formula; space group; system; functional; result
Al5GaP3Sb3; Cm; +2% uniaxial strain along [010]; LDA; "ΔE vs. the undeformed cell 2.592 meV atom⁻¹; applied uniaxial stress (σ > 0 for tension) 1.778 GPa"
SnCs4S4; P-43m; +2.4% biaxial strain in the (001) plane; PBEsol; "ΔE vs. the undeformed cell 3.242 meV atom⁻¹; mean in-plane stress σ∥ (positive = tensile) 0.576 GPa"